Calculated properties

Task: estimate the transition-state theory on rev-vdW-DF2//r2SCAN+rVV10 (no better than guessing on published processes) result for the initial uptake of W(CO)6 after the inhibitor butanethiol (100 Pa; a layer with a one-molecule gap in each cell wherever it stays) on TiN(100) (bare) versus OH-terminated a-SiO$_2$ at 4.1 per nm² (precursor pressure at the surface 10 Pa) (remark: this method missed its lab check on sticking probabilities; first steps on ideal surfaces, not a film's selectivity; one patch of a glass that a learned potential made; the slab has a lower form; this approach missed its lab check on selectivity; uptake on TiN(100) may be too high).
Answer: log10 of the uptake rate on TiN(100) over that on SiO2 (150 °C) -24.2 and log10 of the uptake rate on TiN(100) over that on SiO2 (250 °C) -20.2